triclinic ScP$_{3}$O$_{9}$ (P-1) by r²SCAN => crystal density 2.38 g/cm3, decomposition energy ΔE$_{d}$ (compound minus competing phases) 9 meV/atom, cohesive energy E$_{c}$ 5.73 eV per atom; vs experiment: ScP3O9 (I-43d): density = 2.53 g/cm³ (calculated from X-ray cell)
orthorhombic Ce$_{3}$Pd$_{4}$Si$_{4}$ (Immm) by r²SCAN => crystal density 7.31 g/cm3, decomposition energy ΔE$_{d}$ (compound minus competing phases) 0 meV/atom, cohesive energy E$_{c}$ 5.22 eV per atom, N(E$_{F}$) 0.90 per eV per atom
orthorhombic CsLuHgTe$_{3}$ (Cmcm) by r2SCAN+rVV10 => crystal density 6.88 g/cm3, decomposition energy ΔE$_{d}$ (compound minus competing phases) -19 meV/atom, cohesive energy E$_{c}$ 3.40 eV per atom
orthorhombic BaTi$_{2}$O$_{5}$ (Pnma) by r2SCAN+U => crystal density 4.71 g/cm3, decomposition energy ΔE$_{d}$ (compound minus competing phases) 5 meV/atom; vs experiment: BaTi2O5 (monoclinic, C2): density = 5.2 g/cm³ (single crystal)
monoclinic Sr$_{3}$GaAlP$_{4}$ (C2) by r2SCAN+rVV10 => crystal density 3.62 g/cm3, decomposition energy ΔE$_{d}$ (compound minus competing phases) 0 meV/atom, cohesive energy E$_{c}$ 4.11 eV per atom
rhombohedral CuGeAsTe (R3m) by r²SCAN => crystal density 5.73 g/cm3, decomposition energy ΔE$_{d}$ (compound minus competing phases) 49 meV/atom, cohesive energy E$_{c}$ 3.28 eV per atom, N(E$_{F}$) 0.25 per eV per atom
triclinic Hf$_{15}$RuO$_{32}$ (P1) by r²SCAN => crystal density 10.22 g/cm3, decomposition energy ΔE$_{d}$ (compound minus competing phases) 49 meV/atom, cohesive energy E$_{c}$ 7.60 eV per atom
triclinic NiAg$_{40}$Au$_{15}$ (P1) by r²SCAN => crystal density 12.59 g/cm3, decomposition energy ΔE$_{d}$ (compound minus competing phases) 27 meV/atom, cohesive energy E$_{c}$ 3.08 eV per atom, N(E$_{F}$) 0.27 per eV per atom
SrCoRuO5 (P21/c) by r²SCAN => crystal density 5.58 g/cm3, decomposition energy ΔE$_{d}$ (compound minus competing phases) 60 meV/atom, cohesive energy E$_{c}$ 5.10 eV per atom
tetragonal CaNi$_{2}$As$_{2}$ (I4/mmm) by r²SCAN => crystal density 6.25 g/cm3, decomposition energy ΔE$_{d}$ (compound minus competing phases) -20 meV/atom, cohesive energy E$_{c}$ 4.15 eV per atom, N(E$_{F}$) 0.46 per eV per atom
monoclinic Ba$_{2}$ZnO$_{3}$ (C2/c) by r2SCAN+rVV10 => crystal density 6.25 g/cm3, decomposition energy ΔE$_{d}$ (compound minus competing phases) -37 meV/atom, cohesive energy E$_{c}$ 4.95 eV per atom
rhombohedral ScSbS$_{3}$ (R-3m) by r2SCAN+rVV10 => crystal density 3.80 g/cm3, cohesive energy E$_{c}$ 4.42 eV per atom
hexagonal EuZnGe (P6$_{3}$/mmc) by r2SCAN+rVV10 => crystal density 7.20 g/cm3, decomposition energy ΔE$_{d}$ (compound minus competing phases) -60 meV/atom, cohesive energy E$_{c}$ 3.40 eV per atom, N(E$_{F}$) 0.54 per eV per atom
Sr4Sn11NbO16 (P1) by r²SCAN => crystal density 5.67 g/cm3, cohesive energy E$_{c}$ 4.79 eV per atom
K3AlSe3 (P21/c) by r²SCAN => crystal density 2.90 g/cm3, decomposition energy ΔE$_{d}$ (compound minus competing phases) -21 meV/atom, cohesive energy E$_{c}$ 3.36 eV per atom
tetragonal Cs$_{3}$Mg$_{2}$Cl$_{7}$ (I4/mmm) by r2SCAN+rVV10 => crystal density 3.38 g/cm3, decomposition energy ΔE$_{d}$ (compound minus competing phases) 7 meV/atom, cohesive energy E$_{c}$ 3.59 eV per atom
tetragonal KLiS (P4/nmm) by r²SCAN => crystal density 2.01 g/cm3, decomposition energy ΔE$_{d}$ (compound minus competing phases) -41 meV/atom, cohesive energy E$_{c}$ 3.22 eV per atom
Sr6SnO8 (Fm-3m) by r²SCAN => crystal density 4.93 g/cm3, decomposition energy ΔE$_{d}$ (compound minus competing phases) 31 meV/atom, cohesive energy E$_{c}$ 5.24 eV per atom
hexagonal Pt$_{3}$In$_{2}$ (P6$_{3}$/mmc) by r²SCAN => crystal density 14.34 g/cm3, decomposition energy ΔE$_{d}$ (compound minus competing phases) -34 meV/atom, cohesive energy E$_{c}$ 4.93 eV per atom, N(E$_{F}$) 0.14 per eV per atom
tetragonal Hf$_{5}$IrSb$_{2}$ (I4/mcm) by r²SCAN => crystal density 13.19 g/cm3, decomposition energy ΔE$_{d}$ (compound minus competing phases) 35 meV/atom, cohesive energy E$_{c}$ 6.17 eV per atom, N(E$_{F}$) 0.93 per eV per atom
monoclinic Ca$_{3}$ReO$_{6}$ (P2$_{1}$/c) by r²SCAN => crystal density 5.23 g/cm3, decomposition energy ΔE$_{d}$ (compound minus competing phases) 6 meV/atom, cohesive energy E$_{c}$ 5.84 eV per atom
orthorhombic Y$_{3}$Zn$_{4}$Si$_{4}$ (Immm) by r²SCAN => crystal density 5.37 g/cm3, decomposition energy ΔE$_{d}$ (compound minus competing phases) 101 meV/atom, cohesive energy E$_{c}$ 3.87 eV per atom, N(E$_{F}$) 0.45 per eV per atom
cubic Hf$_{6}$Os$_{7}$Al$_{16}$ (Fm-3m) by r²SCAN => crystal density 10.21 g/cm3, decomposition energy ΔE$_{d}$ (compound minus competing phases) 45 meV/atom, cohesive energy E$_{c}$ 5.85 eV per atom, N(E$_{F}$) 0.53 per eV per atom
La2MnN3 (P1) by r²SCAN => crystal density 6.79 g/cm3, decomposition energy ΔE$_{d}$ (compound minus competing phases) 9 meV/atom, cohesive energy E$_{c}$ 5.51 eV per atom, N(E$_{F}$) 0.12 per eV per atom